{"compound": "NiRh₄", "space_group": "No. 139", "system": "(101) surface plane, 7.9 Å film", "method": "r2SCAN+rVV10", "surface energy σ [J/m^2]": 3.00}
{"compound": "Sr3Mg2Zn7", "space_group": "C2/m", "system": "(100) surface, 9.3 Å film", "method": "PBEsol", "surface energy σ [J/m^2]": 0.73}